Computed values

* unsupported (111) nanosheet comprising 3 cationic layers of m-HfO2 (P21/c), bare: r²SCAN+rVV10 (remark: not checked against measurements) d_1,2 (cation layers numbered from the surface, mean of both surfaces) 2.802 Å
* freestanding (011)-oriented ZrO2 thin film 8 cation layers thick, cut from the ferroelectric orthorhombic Pca2_1 phase, polar axis c, with 3 × (O added as a peroxide) on each face per 38 Å² cell: r²SCAN+rVV10 (remark: not checked against measurements) out-of-plane distance between metal-ion layers 1 and 2, numbered from the positively poled face 1.666 Å, out-of-plane distance between metal-ion layers 2 and 3, numbered from the positively poled face 1.888 Å, out-of-plane distance between metal-ion layers 3 and 4, numbered from the positively poled face 1.772 Å, out-of-plane distance between metal-ion layers 4 and 5, numbered from the positively poled face 1.840 Å, out-of-plane distance between metal-ion layers 5 and 6, numbered from the positively poled face 1.765 Å, out-of-plane distance between metal-ion layers 6 and 7, numbered from the positively poled face 1.939 Å